Compound & Symmetry & System & Functional & Remark & EA [eV] \\
\hline
SnPt2S2Te3Se & - & sheet & r²SCAN & doubtful & 4.19 \\
cinnabar-type HgSe & P3121 & (10-10) surface, 13.5 Å film & DFT-LDA & - & 4.97 \\